Calculated properties

AgNi2IO6 in R3 by r2SCAN+U → effective mass of electrons in the (001) plane 0.40 mₑ, electron mass parallel to the c-axis 0.37 mₑ
H3KLi2O3 in P2_1/m by r2SCAN+rVV10 → effective mass of electrons at an angle of 25° to the normal of the (100) plane 0.53 mₑ, effective mass of electrons at an angle of 25° to the crystallographic c axis 0.55 mₑ, conduction-band effective mass along b 0.57 mₑ
H6PtSr2 in Cmce by r2SCAN → electron mass parallel to the c-axis 0.21 mₑ, conduction-band effective mass along b 0.25 mₑ, me* along a 1.1 mₑ
NdSmBr5 in P21/m by r2SCAN+rVV10 → conduction-band effective mass along b 0.89 mₑ, electron effective mass in a direction tilted 17 degrees from the a axis 3.5 mₑ, me* at 17° from the ab-plane normal 4.9 mₑ
CoTaWO6 in P42nm by r2SCAN+U → effective mass of electrons in the (001) plane 3.4 mₑ, electron mass parallel to the c-axis 4.6 mₑ
C12H20Cl2N2OPt in P-1 by r2SCAN+rVV10 → electron effective mass in a direction tilted 2 degrees from the a axis 1.8 mₑ, conduction-band effective mass at 22° from [011] 49 mₑ
C7H8AuBrN2 in P-1 by r2SCAN+rVV10 → me* at 8° from b 0.75 mₑ, effective mass of electrons at an angle of 9° to the normal of the (100) plane 1.5 mₑ, effective mass of electrons at an angle of 13° to the crystallographic c axis 3.9 mₑ
AgF6Tl3 in C2/m by r2SCAN → conduction-band effective mass along b 3.2 mₑ, effective mass of electrons at an angle of 6° to the normal of the (100) plane 4.3 mₑ, effective mass of electrons at an angle of 6° to the crystallographic c axis 9.3 mₑ